Simulation summary

| crystal | case | functional | remark | activation energy from the adsorbed reactant [eV] |
|---|---|---|---|---|
| dissociation of adsorbed SiH3N(CH3)2 into adsorbed SiH2N(CH3)2 and H on the Si-terminated C54-TiSi2(111) surface precovered with 4.4 CH3CH(CH3)O/nm² | 1.36 nm² cell | r2SCAN+rVV10//rev-vdW-DF2 | the same calculation in rev-vdW-DF2 missed its lab check on clean surfaces' barriers; the surface itself rearranges; the layer rearranges into a lower form than its reference; an adsorbed state may be short-lived; it may split as it lands; the layer has a lower arrangement that the search missed; counts from the reactant's rearranged layer; the top may be too high, as its layer is in a higher form than the reactant's; the search may have missed a lower arrangement of the layer | 1.67 |